Calculated properties

Calculations on ordered Si0.5Ge0.25Sn0.25 in Pmm2 ((001) in-plane biaxial strain of +1.5%) with r2SCAN meta-GGA yield a lowest zone-center optical phonon frequency (negative if imaginary) of 84.37 cm⁻¹.
Calculations on Cd2SeTe in P-4m2 with r2SCAN meta-GGA yield a lowest zone-center optical phonon frequency (negative if imaginary) of 37.29 cm⁻¹.
Calculations on Al5LaSr4 in P4/mmm with DFT (PBEsol) yield a lowest zone-center optical phonon frequency (negative if imaginary) of 50.55 cm⁻¹.
Calculations on MnFe4Pt3Ni4 in Pmmm with MACE-MPA-0 (machine-learned potential) yield a lowest zone-center optical phonon frequency (negative if imaginary) of 76.82 cm⁻¹.
Calculations on ScPd6Pb2 in P-62m with PET-MAD-S 1.6 (machine-learned potential) yield a lowest zone-center optical phonon frequency (negative if imaginary) of 32.77 cm⁻¹.
With HSE06 hybrid DFT, we obtain for Ag2AlTi in Fm-3m a lowest zone-center optical phonon frequency (negative if imaginary) of 114.8 cm⁻¹.
With PET-OMat-S (machine-learned potential), we obtain for C5Ta4Ti in R-3m a lowest zone-center optical phonon frequency (negative if imaginary) of 79.18 cm⁻¹.
With DFT (PBEsol), we obtain for Mg3ZnSTe3 in R3m a lowest zone-center optical phonon frequency (negative if imaginary) of 54.19 cm⁻¹.
Calculations on HfCuGa in Pnma with SevenNet-0 (machine-learned potential) yield a lowest zone-center optical phonon frequency (negative if imaginary) of 46.21 cm⁻¹.
With PET-OMat-S (machine-learned potential), we obtain for PbHgSi2P4 in I-4 (remark: doubtful: it relaxed to a cell whose proportions differ from the given one's by over 8%) a lowest zone-center optical phonon frequency (negative if imaginary) of 43.42 cm⁻¹.
With PET-OMat-S (machine-learned potential), we obtain for Co2In2Ni in R3m a lowest zone-center optical phonon frequency (negative if imaginary) of 111.4 cm⁻¹.
Calculations on C16H8Br2P2O2 in P21/c with HSE06+D3 (remark: doubtful: the cells may differ in a second way, such as a distortion that only some of them made, so their differences needn't come from the stated change) yield a lowest zone-center optical phonon frequency (negative if imaginary) of -95.70 cm⁻¹.